Calculated properties

Crystal & System & Functional & Remark & Trap level Et(+1/-1) measured from EV of the WSe₂ monolayer [eV] \\
\hline
H interstitial near the amorphous HfO₂/monolayer WSe₂ interface & 0.4 Å into the monolayer WSe2 from interface 1, bonded to 1 O at charge +1, bonded to 1 Hf at charge -1 & r2SCAN+rVV10 & one site in one model; its depth differs with its charge; the same calculation in HSE06 missed its lab check & 0.96 \\